| Formula | Symmetry | System | Functional | Remark | Result |
|---|---|---|---|---|---|
| amorphous In-Ga-Zn-O (In:Ga:Zn = 1:1:2) | - | metal with a share of the trapped electrons at an O vacancy (charge 0) | LAK ΔSCF on r²SCAN geometries | not checked against measurements; a learned potential made the glass; some sites include a lasting rearrangement of the glass | average Ga 2p chemical shift at 22 gallium sites from the mean gallium binding energy in the defect-free film -0.36 eV; lowest Ga 2p chemical shift from the mean gallium binding energy in the defect-free film (22 sites where the atom is gallium) -0.80 eV; maximum ΔEB(Ga 2p) over 22 Ga-occupied sites, referenced to the mean for Ga in the defect-free film 0.12 eV; 1-standard-deviation spread of the Ga 2p XPS chemical shift over the 22 sites at which that atom is gallium 0.25 eV |
| reaction SiH2I2* → SiH2I* + I* on Si-terminated C54-TiSi2(111) precovered with 3.9 (Cp) per nm² | - | 1.82 nm² of surface per periodic cell | r²SCAN+rVV10//rev-vdW-DF2 | the same calculation in rev-vdW-DF2 missed its lab check on clean surfaces' barriers; an adsorbed state may be short-lived; it may split as it lands; the layer has a lower arrangement that the search missed; the barrier may be far too high, as the top wasn't joined to the reactant; no saddle, as the path falls straight to the products | energy barrier of the proposed pathway from the adsorbed reactant 0.84 eV |
| clean W(110) | - | C atom (bonded to 2 F and C, and to W of the surface; one of 2 alike) of intact adsorbed hexafluorobutadiene, adsorbate coverage of 0.88 per nm² | RPBE ΔSCF on r²SCAN+rVV10 geometries | its lab check passed, but had no case like this; at best metastable, as a reacted form is lower | C 1s binding energy (referenced to the Fermi level, calibrated to one measured line) 287.33 eV |
| GaAs | - | point defect Ta_i, lowest-energy configuration for each charge state | DD-r²SCAN | - | ε(2+/1+) − Ev 0.87 eV; pressure coefficient of the (+2/+1) charge transition level with respect to the valence band edge -17 meV/GPa; rate of change with pressure of EC − ET for the (+2/+1) level 131 meV/GPa |
| OH adsorbed on the clean RuO2(110) surface | - | molecular adsorption, coverage 0.85 nm⁻² | r²SCAN+rVV10 | the slab's magnetism is unchecked; the slab's magnetism is probably much exaggerated | net QTAIM charge of the adsorbate -0.40 e; Δφ upon adsorption 0.25 eV; size of the Hirshfeld-partitioned spin moment on the adsorbed species 0.23 μ_B |
| α-cristobalite SiO2(101) with 4.9 single silanols per nm² | - | C atom (in C2CoNO3; bonded to O and Co; one of 2 alike) of the adsorbed product of the step Co(CO)3(NO) → Co(CO)2(NO)* + CO, coverage 0.61 per nm² | HSE06 ΔSCF on r²SCAN+rVV10 geometries | not checked against measurements; the product may have lower forms | ΔBE(C 1s) vs. C bonded to O and Co in Co(CO)3(NO)(g) -0.98 eV |
| amorphous In-Ga-Zn-O (In:Ga:Zn = 2:3:1) | - | O atom (bonded to 2 In and 2 Ga; 2.60 Å from the defect) at an O vacancy holding two H (charge 0; as two H on metals; the missing O was bonded to 1 In and 2 Ga; nearest metals Ga at 1.8 Å, In at 2.2 Å, Ga at 2.4 Å, Ga at 3.4 Å and Ga at 3.8 Å) | r²SCAN | such values missed their lab check; a learned potential made the glass | electric quadrupole coupling constant C_Q of the O-17 nucleus 2.31 MHz; ηQ 0.69 |
| decomposition of adsorbed Al(N(CH3)2)(acac) to adsorbed Al(acac) and N(CH3)2 fragments on RuAl(110) with Al/Ru termination | - | acac: acetylacetonate | RPBE//rev-vdW-DF2 | this method puts whole depositions too far uphill | ΔrE for separately adsorbed species 0.41 eV |
| cubic Ni3Al | No. 221 | randomly placed Ni atoms on Al sites, 5.8 per 100 lattice sites, i.e. 23% of the Al sublattice, ferromagnetic initialization | GGA-PBEsol | any ferromagnetism of this host is weak, and may not be real | average local moment magnitude 0.27 μ_B; largest absolute magnetic moment on any atom 0.64 μ_B |
| Si vacancy plus 3 H near the interface of SiO2 on Si0.75Ge0.25(001) pseudomorphic to Si | - | at a depth of 3.5 Å in the Si0.75Ge0.25 from interface 1 | HISS | one site in one model; one charge is only metastable; the same calculation in HSE06 missed its lab check | energy of the +1/0 transition level relative to the valence-band edge of Si0.75Ge0.25 -0.11 eV |
| amorphous InGaZnO4 (cooled at 270 K/ps) | - | O atom (neighbours Ga at 1.78 Å (which has 4 O), Ga at 1.79 Å (5 O)), defect-free, quenched sample 6, rearranged to a lower form, 1 eV broadening, energy scale calibrated to ZnO's measured peak | r²SCAN with half a core hole | not checked against measurements; a learned potential made the glass | O K-edge absorption intensity at the top of peak 1 of 2 (as a cross section) 1.11 Mb; σ_abs at O K-edge peak 2 of 2 0.97 Mb |
| gas-phase reaction MoH2Cp2 + Si(CH3)(OSiH3)3 → MoH2(CH3)Cp + Si(OSiH3)3(cyclo[CHCHCHCHCH]) | - | second reactant: a molecular model of a methyl; surface modeled: a low-k organosilicate | transition-state theory with Eckart tunneling on PW6B95-D3(BJ)//ωB97X-D3(BJ) | not checked against measurements | log₁₀ of the rate coefficient in cm³ molecule⁻¹ s⁻¹ at 100 °C in the high-pressure limit -61.6; log₁₀ of the rate coefficient in cm³ molecule⁻¹ s⁻¹ at 200 °C in the high-pressure limit -52.1; log₁₀ of the rate coefficient in cm³ molecule⁻¹ s⁻¹ at 300 °C in the high-pressure limit -45.8; log₁₀ of the rate coefficient in cm³ molecule⁻¹ s⁻¹ at 400 °C in the high-pressure limit -41.5 |
| ZnO (wurtzite), Li content 4.17% and Y content 4.17% of cation sites | - | zero stress, single Zn44Li2Y2O48 SQS, homogeneous polarization switching via the nonpolar h-BN-like phase | r²SCAN+rVV10 | not checked against measurements | polarisation switching barrier 86.9 meV per formula unit; ΔE between final and initial polarization states, E_final − E_initial, with dopants kept on their original sites -0.5 meV per formula unit; Ps along c (ΔP/2) 81.5 μC cm⁻² |
| Si | - | Zn_Si-Cr_i complex, spin magnetic moments of 4 and 5 μB in charge states 0 and -1, respectively | HISS | such values missed their lab check | photon energy of vertical emission on electron capture at charge 0, if radiative 0.28 eV; Franck-Condon photoionization energy for electron release from charge -1 0.47 eV; Eem for hole capture at q = -1 (vertical, if radiative) 0.95 eV; optical ionization energy (vertical) for hole detrapping from charge 0 1.14 eV |
| ZrO2 (polar orthorhombic Pca2₁) doped with La on 6.25% of the cation sublattice and charge-balanced by vacancies on 1.56% of O sites | - | lattice-matched to the polar phase's (111) plane under +2% biaxial strain, own minimum-energy orientation, cation disorder from a single Zr30La2O63 SQS | r²SCAN | not checked against measurements | shortest pseudocubic lattice parameter 5.142 angstrom; second-longest pseudocubic lattice parameter 5.173 angstrom; long-axis lattice parameter of the pseudocubic cell 5.361 angstrom |
| tetragonal TiAlN2 | No. 141 | S trapped at a vacancy of Ti, S neighboring 2 N, after a single Al hop from its own site to one normally held by Ti | r²SCAN | not checked against measurements; the small cell strains the interstitial, raising its energy; the lone vacancy reconstructs, with one Al atom moved from its own site to a site of Ti | vacancy trapping energy of interstitial sulfur neglecting zero-point energy (positive when trapping is favorable) 1.39 eV; interstitial S–vacancy binding energy including zero-point energy (positive = attractive) 1.39 eV |